Computed values

| formula | space group | system | functional | remark | result |
|---|---|---|---|---|---|
| Ca2MgSe3 | Immm | (100) surface, 8.1 Å film | HSE06 | - | nearest-neighbor distance averaged over all atoms 2.688 Å; slab thickness between the outermost nuclei 6.364 Å; minimum nearest-neighbour distance 2.520 Å |
| hexagonal InGaS2 | P6_3mc, #186 | two-dimensional (2D) nanosheet, 1 layer | r2SCAN+D3(BJ) | - | nearest-neighbor distance averaged over all atoms 2.429 Å; vertical height h between the lowest and highest atoms 4.901 Å; a-axis lattice constant 3.711 Å |
| orthorhombic Pt6Ge3Si(010) surface | Amm2, #38 | 3.5 Å film | r²SCAN | - | nearest-neighbor distance averaged over all atoms 2.370 Å; slab thickness between the outermost nuclei 3.789 Å; minimum nearest-neighbour distance 2.273 Å |
| tetragonal VCr2Mn(100) surface | I4/mmm, #139 | 6.0 Å film | PBEsol | doubtful | nearest-neighbor distance averaged over all atoms 2.396 Å; slab thickness between the outermost nuclei 4.037 Å; minimum nearest-neighbour distance 2.336 Å |
| rhombohedral Zr6Mn7(10-11) surface | R-3m, #166 | 4.2 Å film | PBEsol | - | nearest-neighbor distance averaged over all atoms 2.365 Å; slab thickness between the outermost nuclei 3.864 Å; minimum nearest-neighbour distance 2.087 Å |
| monoclinic GeBiGaTe4 | C2/m, #12 | two-dimensional (2D) nanosheet, 2 layers | r2SCAN+rVV10 | - | nearest-neighbor distance averaged over all atoms 2.788 Å; vertical height h between the lowest and highest atoms 25.63 Å; average interlayer distance d 14.41 Å |
| Ba4Ag2N | - | thin film exposing the (010) face, about 12 Å thick (on the ordered crystal's own axes), with Sr for the outermost Ba | PBEsol | - | nearest-neighbor distance averaged over all atoms 2.678 Å; vertical height h between the lowest and highest atoms 10.86 Å; nearest-neighbour separation between a substitutional atom and the host film 2.320 Å |
| trigonal LiLaAg2P2(10-10) surface | P-3m1, #164 | 14.8 Å film | PBEsol | - | nearest-neighbor distance averaged over all atoms 2.581 Å; slab thickness between the outermost nuclei 13.41 Å; minimum nearest-neighbour distance 2.405 Å |
| Ca3Zn2Ga | P4/mmm | (110) surface, 5.1 Å film | r²SCAN | - | nearest-neighbor distance averaged over all atoms 2.987 Å; slab thickness between the outermost nuclei 2.935 Å; minimum nearest-neighbour distance 2.968 Å |
| orthorhombic CaZn2Sb2(110) surface | Amm2, #38 | 12.2 Å film | PBEsol | - | nearest-neighbor distance averaged over all atoms 2.702 Å; slab thickness between the outermost nuclei 11.47 Å; minimum nearest-neighbour distance 2.520 Å |
| rhombohedral Pb2Cd2SnSe5(11-20) surface | R-3m, #166 | 6.3 Å film | r²SCAN | - | nearest-neighbor distance averaged over all atoms 2.697 Å; slab thickness between the outermost nuclei 4.513 Å; minimum nearest-neighbour distance 2.534 Å |
| trigonal Sc2O(11-20) surface | P-3m1, #164 | 4.8 Å film | r²SCAN | - | nearest-neighbor distance averaged over all atoms 2.091 Å; slab thickness between the outermost nuclei 3.207 Å; minimum nearest-neighbour distance 2.019 Å |
| Ca4GeS5 | - | thin film exposing the (100) face, about 9 Å thick (on the ordered crystal's own axes), with Cd for the outermost Ca | PBEsol | - | nearest-neighbor distance averaged over all atoms 2.548 Å; vertical height h between the lowest and highest atoms 8.046 Å; nearest-neighbour separation between a substitutional atom and the host film 2.504 Å |
| trigonal Ga2PSb(11-20) surface | P3m1, #156 | 10.2 Å film | r²SCAN | - | nearest-neighbor distance averaged over all atoms 2.440 Å; slab thickness between the outermost nuclei 9.195 Å; minimum nearest-neighbour distance 2.274 Å |
| tetragonal K2CdSnS4(100) surface | I-4, #82 | 18.1 Å film | HSE06 | - | nearest-neighbor distance averaged over all atoms 2.605 Å; slab thickness between the outermost nuclei 16.85 Å; minimum nearest-neighbour distance 2.313 Å |
| MnCo2 | Cmcm | (001) surface, 9.7 Å film | PBEsol | doubtful | nearest-neighbor distance averaged over all atoms 2.375 Å; slab thickness between the outermost nuclei 7.803 Å; minimum nearest-neighbour distance 2.357 Å |